Calculated properties

Sn4Ge3 (space group C2/m, No. 12) by RPBE+SOC -> calculated band gap 0.00 eV
MnCo2Fe3 (space group P-3m1, No. 164), +1% (0001) biaxial strain by MEAM (force field) -> cell volume per atom 11.9 Å^3/atom
NaKSi7 (space group P3m1, No. 156) by PET-OMat-S (machine-learned potential) -> lowest optical phonon frequency at Γ (imaginary shown as negative) 111.4 1/cm
TlBGaAl2As5 (space group R3m, No. 160) by PET-OMat-S (machine-learned potential) -> elastic constant C44 27.62 GPa
wurtzite BP, -1% (0001) biaxial strain by HSE06@PBE -> calculated band gap 1.66 eV [observed: unstrained BP (zincblende, F-43m): band gap = 2.1 eV (300 K)]
Bi5Sb3Se12 (space group Pm, No. 6), [100]–[010] shear strain: +3.6% by PBE+D3(BJ) -> E(ε) − E(0) 2.993 meV/atom, τ 0.979 GPa
ordered Sn0.5Ge0.5 (space group P6_3mc, No. 186) by GGA-PBEsol -> N(EF) 0.026 states/eV per atom, Hill shear modulus 31.90 GPa, Young's modulus E in the Hill approximation 79.73 GPa, elastic constant C11 100.0 GPa, elastic constant C12 34.83 GPa, elastic constant C13 22.73 GPa
half-Heusler PdScSb by GGA-PBEsol -> Hill shear modulus 50.99 GPa, Young's modulus E in the Hill approximation 132.7 GPa, elastic constant C11 164.3 GPa, elastic constant C12 84.88 GPa, elastic constant C44 60.27 GPa